Calculated properties

## fluorite PtAl2(110) under a thin melt-quenched Al2O3 layer, layer areal density 51 atoms/nm², average of 2 samples, 148 Å² in-plane cell
LAK + Boltzmann transport results
remark: the same calculation in r2SCAN missed its lab check on pure metals; a learned potential made the layer
diffuse scattering fraction 1 - p (0 for specular scattering): 0.891
(ρ_film − ρ0)·t/2 for a thick film with two identical surfaces, averaged over current directions: 12.97 μΩ cm nm
one surface's contribution to (ρ − ρ0)d in a thick film with current along [1-10]: 12.35 μΩ cm nm
one surface's contribution to (ρ − ρ0)d in a thick film with current along [001]: 13.59 μΩ cm nm